DFT results

A two-dimensional (2D) nanosheet of GeS2Sn (+1.5% in-plane uniaxial strain perpendicular to the shortest lattice vector) was studied in HSE06@PBE, where its calculated minimum direct band gap equals 2.096 eV.